When the (110) surface plane of IrPdCuGa [F-43m] (film thickness 10.6 Å) is calculated with BEEF-vdW, the electronic density of states near the Fermi level (within about 0.2 eV) is 0.539 states/eV per atom.
We ran MACE-MPA-0+D3(BJ) (machine-learned potential) on GaAl4N2P3 [I-4m2] (remark: without LO-TO splitting) and found that its ω_max(Γ) is 544 cm^-1.
When the (100) surface of Sc2Co2Si [C2/c] (12.7 Å film) is calculated with r2SCAN+rVV10, the work function Φ is 3.78 eV.
When Ca2Sc3Se6 [C2/m] is calculated with HSE06, the electronic density of states near the Fermi level (within about 0.4 eV) is 0.282 states/eV per atom.
We ran HSE06+D3 on InAlS2Se [Cmc21] and found that its calculated band gap is 2.67 eV.
We ran r2SCAN on Fe9Mo3Co2 [Amm2] (remark: doubtful) and found that its density ρ is 8.666 g/cm3, its mean NN distance is 2.510 angstrom, its cell parameter a is 4.137 angstrom, its lattice parameter b is 4.137 angstrom, its cell parameter along the c axis is 20.34 angstrom and its mean nearest-neighbour (NN) distance of iron for a coordination number of 8 is 2.524 angstrom.
We ran HSE06 on the (010) surface of CaMg5Ga2 [Immm] (12.6 Å film) and found that its calculated band gap is 0.00 eV.
When HfSn2GeO8 [P-4m2] is calculated with HSE06, the cell parameter a is 3.900 angstrom and the cell parameter along the c axis is 10.15 angstrom.